According to r²SCAN, the (001) surface of MgYGe (I4/mmm, no. 139) (15.1 Å thin film) has a density of electronic states g(E) within roughly 0.2 eV on either side of the Fermi level of 0.287 states/eV per atom.